With r²SCAN, we obtain for Fe₄Al₃Ge in Pmmm, orthorhombic a largest atom-resolved magnetic moment of 2.50 μ_B, a saturation magnetic polarisation Js of 0.00 T, an absolute spin polarisation at the Fermi level of 0.00 % and an E(lowest non-FM order) − E(FM) of -84 meV per magnetic atom.
Calculations on TaPd in P4/nmm with r²SCAN yield a modulus of elasticity in shear of 78 GPa and a Young's modulus (Y) of 210 GPa.
Calculations on YVO₃ in Pnma, orthorhombic with r2SCAN+U yield a ΔV/V0 on Li insertion of 11.9 %, a V_avg for Li intercalation of -0.09 V, an energy of the Li-filled structure relative to competing phases of 200 meV atom⁻¹ and an average binding energy per Li atom in the voids of -0.09 eV.
Calculations on Ni(NH₃)₂C₂O₄ in C2/c, monoclinic with HSE06 yield a calculated Eg (direct) of 4.37 eV.
With HSE06, we obtain for ScP3O9 in Cc a calculated E_gap of 7.42 eV.
With r²SCAN, we obtain for La5Ti2O12 in C2/m a calculated E_gap of 0.00 eV.
Calculations on Hf₂Mn in Fd3̄m, cubic with r²SCAN yield a magnetization M of 0.00 μB/atom.
With r²SCAN, we obtain for ScMnGe in P6̄2m, hexagonal a mass per unit volume of 5.53 g/cm3, a decomposition energy (negative if stable) of -48 meV atom⁻¹, a cohesive energy per atom of 4.39 eV/atom and a N(EF) of 0.61 per eV per atom.
With HSE06, we obtain for RbCu₂Br₃ in Cmcm, orthorhombic a calculated Eg (direct) of 3.40 eV and a calculated band gap in the presence of spin-orbit coupling of 3.35 eV.
With r²SCAN, we obtain for a NaCr₂S₄(1 1 1̄) slab in P2/m, monoclinic a vacuum work function of 5.21 eV.
Calculations on CaCd₂O₃ in Imm2, orthorhombic with HSE06 yield a calculated Eg (direct) of 2.30 eV.
Calculations on CdBeS2 in I-42d with r2SCAN+rVV10 yield a magnetization M of 0.00 μB/atom.
With HSE06, we obtain for orthorhombic perovskite CaVO₃ a calculated Eg (direct) of 1.76 eV, a mass per unit volume of 4.31 g/cm3 and a decomposition energy (negative if stable) of 24 meV atom⁻¹. In the lab, it shows a density of 4.291 g/cm³ (perovskite type, X-ray cell volume).
Calculations on half-Heusler ZrPdGe in F-43m with HSE06 yield a calculated E_gap of 0.87 eV.
With r²SCAN, we obtain for Rb2As3 in Fmmm a mass per unit volume of 3.67 g/cm3, a decomposition energy (negative if stable) of -26 meV atom⁻¹ and a cohesive energy per atom of 2.57 eV/atom.
Calculations on Ta₃CoAl₂C in Fd3̄m, cubic with r²SCAN yield a modulus of elasticity in shear of 169 GPa and a Young's modulus (Y) of 407 GPa.
With an independent-particle absorption spectrum (r2SCAN, shifted to HSE06's gap), we obtain for half-Heusler lithium zinc phosphide (gap: HSE06, wavelength: 589, thickness: 500) a calculated absorption onset relative to the band gap of 0.73 eV, a 589 nm refractive index of 3.18 and a Δn(589 nm) of 0.000.
With HSE06, we obtain for NaIO₃ (sodium iodate) in R3m, rhombohedral a calculated Eg (direct) of 3.47 eV.
Calculations on ZnMn₃O₇ in R3̄, rhombohedral with r²SCAN yield a mass per unit volume of 4.86 g/cm3, a decomposition energy (negative if stable) of 27 meV atom⁻¹ and a cohesive energy per atom of 4.76 eV/atom.
Calculations on CuGeAsSe in R3m, rhombohedral with r²SCAN yield a bulk elastic modulus of 70 GPa.
With HSE06, we obtain for Mg₂CdO₃ in P3̄m1, trigonal a calculated Eg (direct) of 3.83 eV, a mass per unit volume of 5.49 g/cm3 and a decomposition energy (negative if stable) of 55 meV atom⁻¹.
With r²SCAN, we obtain for Fe4Al3 in I4/mmm an E_f of -0.20 eV/atom.
With PBEsol, we obtain for Ni₅Ir₃ in Cmmm, orthorhombic a bulk elastic modulus of 290 GPa.
Calculations on a MgZr₃Zn₄(1 1 4) slab in I4/mmm, tetragonal with r²SCAN yield a vacuum work function of 4.27 eV.